{"compound": "Br4CsMo", "space_group": "P21/c", "system": "temperature: 200", "method": "Boltzmann equation in r²SCAN", "remark": "without scattering by spins", "κl,avg (200 K, phonon BTE, r2SCAN) [W/(m·K)]": 0.30, "lowest principal lattice thermal conductivity at 200 K from the phonon Boltzmann equation with r2SCAN force constants [W/(m·K)]": 0.17, "κL,max/κL,min at 200 K (r2SCAN, BTE)": 2.65}
{"compound": "C6Cs2K4Pd3", "space_group": "C2221", "system": "temperature: 200", "method": "Boltzmann equation in r²SCAN", "κl,avg (200 K, phonon BTE, r2SCAN) [W/(m·K)]": 2.63, "lowest principal lattice thermal conductivity at 200 K from the phonon Boltzmann equation with r2SCAN force constants [W/(m·K)]": 0.55, "κL,max/κL,min at 200 K (r2SCAN, BTE)": 6.83, "mean relative phonon linewidth at 200 K (BTE, r2SCAN) [%]": 2.89, "fractional contribution of intermode tunnelling to κph at T = 200 K from the phonon Boltzmann equation in r2SCAN [%]": 35.52}